Simulation summary

At the r2SCAN-D4//ωB97X-D3(BJ) level, the gas-phase ion-pair formation e⁻ + ZnMe2(SMe2) → ZnMe(SMe2)⁺ + CH3⁻ + e⁻ (remark: not checked against measurements) shows a 0 K thermochemical threshold energy of 8.08 eV.
According to CCSD(T)//ωB97X-D3(BJ), the gas-phase ion-pair formation e⁻ + Sb(CF3)Cl2 → SbCl2⁺ + CF3⁻ + e⁻ (remark: not checked against measurements) has a 0 K thermochemical threshold energy of 8.80 eV.
According to r2SCAN-D4//ωB97X-D3(BJ), the gas-phase dissociative ionization e⁻ + RuCp(SiH3)(CO) → RuCp(SiH3) + CO⁺ + 2 e⁻ (remark: not checked against measurements) has a 0 K thermochemical threshold energy of 17.02 eV.
At the ωB97M-V//ωB97X-D3(BJ) level, the gas-phase dissociative electron attachment e⁻ + SnHEt3 → SnHEt2 + C2H5⁻ (remark: not checked against measurements) shows a 0 K thermochemical threshold energy of 2.99 eV.
At the ωB97M-V//ωB97X-D3(BJ) level, the gas-phase ion-pair formation e⁻ + AlH2(SiMe3) → AlH2⁻ + SiMe3⁺ + e⁻ (remark: not checked against measurements) shows a 0 K thermochemical threshold energy of 7.92 eV.
At the ωB97M-V//ωB97X-D3(BJ) level, gas-phase negative ion formation via e⁻ + MoO₂F₂ → MoO₂F⁻ + F (remark: not checked against measurements) shows a 0 K thermochemical threshold energy of 3.22 eV.
According to r2SCAN-D4//ωB97X-D3(BJ), dissociative electron ionization of gaseous Sr(allyl) to the allyl cation, a neutral strontium atom and 2 electrons (remark: not checked against measurements) has a 0 K thermochemical threshold energy of 10.08 eV.
According to ωB97M-V//ωB97X-D3(BJ), the gas-phase ion-pair formation e⁻ + HfCpBr → HfBr⁺ + Cp⁻ + e⁻ (remark: not checked against measurements; a ground state's spin is unsure; spin-contaminated) has a 0 K thermochemical threshold energy of 9.83 eV.
At the r2SCAN-D4//ωB97X-D3(BJ) level, the gas-phase dissociative ionization e⁻ + Re(OH)3 → Re(OH)2⁺ + OH + 2 e⁻ (remark: not checked against measurements; includes a large, rough spin-orbit shift; a ground state's spin is unsure) shows a 0 K thermochemical threshold energy of 11.74 eV.
According to B2GP-PLYP-D3(BJ)//ωB97X-D3(BJ), the gas-phase ion-pair formation e⁻ + SiBrI2 → SiI2⁺ + Br⁻ + e⁻ (remark: not checked against measurements) has a 0 K thermochemical threshold energy of 7.66 eV.
According to r2SCAN-D4//ωB97X-D3(BJ), the gas-phase dissociative ionization e⁻ + EtPO3H2 → CH3CH2PO2OH⁺ (rearranged) + H + 2 e⁻ (parent molecule: ethylphosphonic acid) (remark: not checked against measurements) has a 0 K thermochemical threshold energy of 12.10 eV.
According to PBE0-D3(BJ)//ωB97X-D3(BJ), the gas-phase dissociative electron attachment e⁻ + WCl5(OEt) → WCl4(OEt) + Cl⁻ (remark: not checked against measurements) has a 0 K thermochemical threshold energy of -1.15 eV.
According to PBE0-D3(BJ)//ωB97X-D3(BJ), the gas-phase dipolar dissociation e⁻ + Pd(CO)₃ → Pd(CO)₂⁻ + CO⁺ + e⁻ (remark: not checked against measurements) has a 0 K thermochemical threshold energy of 14.12 eV.
According to r2SCAN-D4//ωB97X-D3(BJ), the gas-phase dissociative ionization e⁻ + ZrCp(NH2)3 → Zr(NH2)3⁺ + Cp + 2 e⁻ (remark: not checked against measurements) has a 0 K thermochemical threshold energy of 9.63 eV.
At the r2SCAN-D4//ωB97X-D3(BJ) level, the gas-phase dissociative ionization e⁻ + GeMeEt → GeEt + CH3⁺ + 2 e⁻ (remark: not checked against measurements) shows a 0 K thermochemical threshold energy of 12.69 eV.
At the ωB97M-V//ωB97X-D3(BJ) level, the gas-phase ion-pair formation e⁻ + SiMe2(SMe) → SiMe2⁺ + SMe⁻ + e⁻ (remark: not checked against measurements) shows a 0 K thermochemical threshold energy of 8.51 eV.
At the ωB97M-V//ωB97X-D3(BJ) level, the polar dissociation of an isolated CCl₂ molecule to CCl⁺ and Cl⁻ by electron impact (remark: not checked against measurements) shows a 0 K thermochemical threshold energy of 8.56 eV.
At the r2SCAN-D4//ωB97X-D3(BJ) level, the gas-phase dissociative electron attachment e⁻ + InCl3(py) → InCl3⁻ + pyridine (py: pyridine) (remark: not checked against measurements) shows a 0 K thermochemical threshold energy of -1.11 eV.
At the CCSD(T)//ωB97X-D3(BJ) level, dissociative electron attachment to gas-phase GaH(OH₂) yielding H⁻ and Ga(OH₂) (remark: not checked against measurements) shows a 0 K thermochemical threshold energy of 2.15 eV.
At the CCSD(T)//ωB97X-D3(BJ) level, the gas-phase ion-pair formation e⁻ + Rh(O2CH) → Rh⁺ + O2CH⁻ + e⁻ (remark: not checked against measurements; an atom's spin-orbit lowering may be too small) shows a 0 K thermochemical threshold energy of 7.69 eV.
According to B2GP-PLYP-D3(BJ)//ωB97X-D3(BJ), the polar dissociation of an isolated HfCl₂(NH₂)₂ molecule to HfCl(NH₂)₂⁺ and Cl⁻ by electron impact (remark: not checked against measurements) has a 0 K thermochemical threshold energy of 8.32 eV.
At the CCSD(T)//ωB97X-D3(BJ) level, dissociative attachment (e + SbI → Sb + I⁻, gas phase) (remark: not checked against measurements) shows a 0 K thermochemical threshold energy of -1.03 eV.
At the B2GP-PLYP-D3(BJ)//ωB97X-D3(BJ) level, the gas-phase EI fragmentation pathway VOCl₂ + e⁻ → VCl₂ + O⁺ + 2e⁻ (remark: not checked against measurements) shows a 0 K thermochemical threshold energy of 19.81 eV.
At the PBE0-D3(BJ)//ωB97X-D3(BJ) level, the polar dissociation of an isolated OsOCl₄ molecule to OsOCl₃⁺ and Cl⁻ by electron impact (remark: not checked against measurements) shows a 0 K thermochemical threshold energy of 7.97 eV.